DFT results

AgCd<sub>2</sub>GaSe<sub>3</sub>S (Cm, no. 8); HISS (remark: doubtful: it includes the strain energy of another functional's geometry); energy of mixing ΔE<sub>mix</sub> (reference states: AgCd<sub>2</sub>GaS<sub>4</sub> and AgCd<sub>2</sub>GaSe<sub>4</sub>, both in space group I-42m) 3.396 meV/atom